HSE06 predicts that Hf7SrO15 in P-1, no. 2 has a calculated Eg (direct) of 5.91 eV, a calculated Eg (with SOC) of 5.87 eV and a calculated min. direct gap (incl. SOC) of 5.87 eV.
HSE06 predicts that K3PrNd2S6 in C2/m (remark: 4f levels left out) has a calculated Eg (direct) of 3.44 eV.
HSE06 gives YbEuH2Br2 in P4mm, no. 99 a calculated Eg (direct) of 2.54 eV.
r2SCAN predicts that Al2ZnSiO6 in C2/c, no. 15 has a calculated Eg (direct) of 4.70 eV.
HSE06 predicts that Sn2CeNaBr8 in P2/m, no. 10 has a calculated Eg (direct) of 3.40 eV.
HSE06 predicts that Mg4CsSb2As in P4/mmm, no. 123 has a calculated Eg (direct) of 1.42 eV, a calculated Eg (with SOC) of 1.23 eV and a calculated min. direct gap (incl. SOC) of 1.23 eV.
HSE06 predicts that Li2GaMoF8 in Cmmm has a calculated Eg (direct) of 4.47 eV.
HSE06 gives C5H12MgN2O9 in P-1 a calculated Eg (direct) of 3.80 eV and a calculated Eg (with SOC) of 3.79 eV.